Simulation summary

[r2SCAN meta-GGA] ReAl₁₂ [Im3̄]: permittivity at 633 nm (ε1) = -13, permittivity at 633 nm (ε2) = 45
[r2SCAN meta-GGA] Ir₃PdSi₄ [Pm]: electrons per atom (filled shells, Ir 5d) = 8.1, band centre from the Fermi level (filled shells, Ir 5d) = -3.50 eV, electrons per atom (filled shells, Pd 4d) = 9.2, band centre from the Fermi level (filled shells, Pd 4d) = -4.20 eV, electrons per atom (filled shells, Si 3p) = 2.7, band centre from the Fermi level (filled shells, Si 3p) = -4.53 eV
[r2SCAN meta-GGA] W₃Ru₃Ir₂ [Pmmm]: interband ε2 (3 eV) = 26, interband ε2 (5 eV) = 14
[r2SCAN meta-GGA] Ti₆Au₂ON [Fm3̄m]: colour CIELAB (L*) = 80, colour CIELAB (a*) = -7, colour CIELAB (b*) = 7, colour CIELAB (C*) = 10